Simulation summary

Sn2Si3C4Ge (P1) was studied in PET-OMat-S+D3(BJ) (machine-learned potential), where its formation energy per atom equals 0.3 eV atom⁻¹.
HfZrSi2O8 (I-4) was studied in DFT-PBE (remark: doubtful: it includes the strain energy of another functional's geometry), where its formation energy per atom equals -3.1 eV atom⁻¹.
Within MS2, rhombohedral BiAlO3 (R3c) (remark: doubtful: it includes the strain energy of another functional's geometry) is found to have a formation energy per atom of -2.3 eV atom⁻¹.
Within PW91, Sr2ZrMnO6 (P4/mmm) (remark: not the ground state; doubtful: it includes the strain energy of another functional's geometry) is found to have a formation energy per atom of -2.9 eV atom⁻¹.
Y4HfTi2SnO14 (C2/m) was studied in DFT-PBE, where its formation energy per atom equals -3.2 eV atom⁻¹.
Within DFT-PBE, Pd5PtGe3 (Amm2) is found to have a formation energy per atom of -0.5 eV atom⁻¹.
Within r2SCAN+rVV10, Al2B4PN5 (C222) (remark: doubtful: it includes the strain energy of another functional's geometry) is found to have a formation energy per atom of -0.9 eV atom⁻¹.
Within DFT-PBE, Cs2PtC2 (P-3m1) is found to have a formation energy per atom of -0.1 eV atom⁻¹.